Formula & Symmetry & Case & Functional & Remark & Formation energy [eV per atom] \\
\hline
Hf2MoCN2 & Imm2 & - & WC & doubtful: it includes the strain energy of another functional's geometry & -1.17 \\
YAgO & P4/nmm & - & r²SCAN & - & -2.20 \\
Sr2IrRuFe2Ge4 & C222 & - & DFT-LDA & doubtful: it includes the strain energy of another functional's geometry & -0.47 \\
TaV2Ga & P4/mmm & - & r2SCAN+rVV10 & - & -0.19 \\
In3AlS6 & Cm & - & rVV10 & - & -0.78 \\
SrTiNiAs2 & I-4m2 & - & DFT-LDA & doubtful: it includes the strain energy of another functional's geometry & -0.91 \\
Be5Ti & P6/mmm & - & rMS-RPBEl & - & -0.19 \\
Cu3Ni & Fm-3m & - & PET-OMat-S (machine-learned potential) & - & 0.04 \\
Sr5CdO6 & C2/m & - & r²SCAN & - & -2.68 \\
Hf4S3Se2Te3 & P3m1 & - & SCAN & doubtful: it includes the strain energy of another functional's geometry & -1.15 \\
Zr2Hf2CoIrSi4 & C222 & - & BEEF-vdW & - & -0.55 \\
AlGa3GeSb2Te & Cm & - & r2SCAN+D3(BJ) & - & -0.22 \\
CsRb2As & Fm-3m & - & PET-OMat-S (machine-learned potential) & - & -0.22 \\
Cu3In3SiSe8 & P-4 & - & GGA-PBEsol & - & -0.40 \\
Fe5Rh & C2/m & - & vdW-DF-C09 & doubtful: it includes the strain energy of another functional's geometry & 0.03 \\
Nb5Mo3 & P4/mmm & - & r2SCAN+SOC & - & -0.11 \\
BaYPd2P2 & P-3m1 & - & vdW-DF3-opt2 & - & -1.17 \\
Na3Cu2AuC6 & C2/m & - & SOGGA11 & - & 0.35 \\
Ca2Ir & Fm-3m & - & SCAN & doubtful: it includes the strain energy of another functional's geometry & -0.25 \\
SrCa3Mg6Ga2 & R3m & - & rMS-RPBEl & - & -0.18 \\
Ti3Fe3Ir3InGa2 & Imm2 & - & r2SCAN+rVV10 & - & -0.51 \\
MoAs2 & C2/m & starting from the C2/m structure & vdW-DF-C09 & doubtful: it includes the strain energy of another functional's geometry & -0.22 \\
Pb4Si3C & P3m1 & - & OFR2 & - & 0.70 \\
Sc3Ge & Pm-3m & - & mBEEF & - & -0.35 \\
PdAuNiIn & Pmmm & - & r²SCAN & - & -0.26 \\
TaNbMoAu & F-43m & - & mBEEF & - & -0.01 \\
Au2AgZn & P4/mmm & - & PET-MAD-S 1.6 (machine-learned potential) & - & -0.15 \\
ScY2Ga2N5 & R3m & - & r2SCAN+D3(BJ) & - & -1.20 \\
LiAl2 & Fm-3m & - & HSE & - & 0.21 \\
TlCdInI3Br3 & P1 & - & HSE & - & -0.89 \\
Pd8Te & I4/mmm & - & r2SCAN+SOC & doubtful: it includes the strain energy of another functional's geometry & -0.13 \\
LaTi2Ga2 & I4/mmm & - & MS-PBEl & - & -0.44 \\